First-principles data

We ran r2SCAN ΔSCF on r2SCAN+rVV10 geometries on a Sb atom (in C5H14OSbSiTe; bonded to O and Te, and to O of the surface) of the adsorbed product of the step O-Sb(OEt)2* + Te(SiMe3)2 → O-Sb(OEt)(Te(SiMe3))* + SiMe3(OEt) (earlier: Sb(OEt)3 binds at O-H and loses OEt as EtOH) on α-cristobalite SiO₂(101) with 4.9 Q³ silanols/nm² (surface concentration Γ = 0.61 nm⁻²) (remark: its lab check passed, but had no case like this; its calibration, in a metal, may not carry over; the product may have lower forms; less sure, as electrons probably drifted into a level that the hole pulls down) and found that its core-level Sb 3d5/2 binding energy (from the vacuum level of the adsorbate-free surface, calibrated to one measured line) is 535.76 eV.